| formula | symmetry | system | theory | remark | surface energy [J/m2] |
|---|---|---|---|---|---|
| CaCuAs | P-62m | (10-10) surface, 11.7 Å film | r2SCAN | - | 1.01 |
| Mg3Au2Zn2 | Cmmm | (100) surface, 10.1 Å film | PBEsol | - | 1.09 |
| Y4ScSb5 | I4/m | (100) surface, 4.8 Å film | HSE06 | doubtful: it includes the strain energy of another functional's geometry | 0.83 |
| GdAu2In | Fm-3m | (110) surface, 4.9 Å film | r2SCAN | doubtful: it includes the strain energy of another functional's geometry | 0.93 |
| Zr2Co2Al | P4/mbm | (100) surface, 10.3 Å film | SOGGA | doubtful: it includes the strain energy of another functional's geometry | 2.33 |
| RhNiCuGa | F-43m | (110) surface, 8.2 Å film | optB88-vdW | doubtful: it includes the strain energy of another functional's geometry | 1.89 |
| HfTaSi | P4/nmm | (100) facet, thickness t = 9.5 Å | PET-MAD-S 1.6 (machine-learned potential) | - | 2.53 |
| Ca₂Cu₂Si | C2/c | (010) facet, thickness t = 11.0 Å | LDA | doubtful: it includes the strain energy of another functional's geometry | 1.01 |
| Y₂Au₂Pb | P4₂/mnm | (100) facet, thickness t = 4.0 Å | r2SCAN | - | 1.08 |
| Pb₃Sn₂Se₄Te | R3m | (112̄0) facet, thickness t = 8.6 Å | LDA | doubtful: it includes the strain energy of another functional's geometry | 0.39 |
| Sc₅GeS₅ | C2/m | (010) facet, thickness t = 7.8 Å | r2SCAN+D3(BJ)-ATM | - | 0.80 |
| RhSn4 | P4/nbm | (100) surface, 12.6 Å film | PET-OMat-S (machine-learned potential) | - | 0.74 |